| formula | space group | case | functional | remark | smallest bond length r(H–O) at the defect centre [angstrom] | 2nd shortest H–O bond length at the defect [angstrom] |
|---|---|---|---|---|---|---|
| α-SnO | P4/nmm | interstitial H next to interstitial H, charge +2, C1 symmetry | HSE06 at r²SCAN's lattice | the structure may be metastable in r2SCAN | 0.977 | 0.981 |